Calculated properties

## c-diindium trioxide, Ca substituting for In, In position of site symmetry C2, defect charge -1
DFT-HSE06 results
distance from Ca to O (the 2 nearest O): 2.24 Å
stretching force constant between Ca and O (the 2 nearest O): 4.3 eV/Å²
distance from Ca to O (the 3rd to 4th nearest O): 2.33 Å
stretching force constant between Ca and O (the 3rd to 4th nearest O): 2.7 eV/Å²
distance from Ca to O (the 5th to 6th nearest O): 2.35 Å
stretching force constant between Ca and O (the 5th to 6th nearest O): 2.2 eV/Å²

## cassiterite (tin(IV) oxide), Ca substituting for Sn, defect charge of -2
DFT-HSE06 results
distance from Ca to O (the 2 nearest O): 2.20 Å
stretching force constant between Ca and O (the 2 nearest O): 5.7 eV/Å²
distance from Ca to O (the 3rd to 6th nearest O): 2.24 Å
stretching force constant between Ca and O (the 3rd to 6th nearest O): 4.5 eV/Å²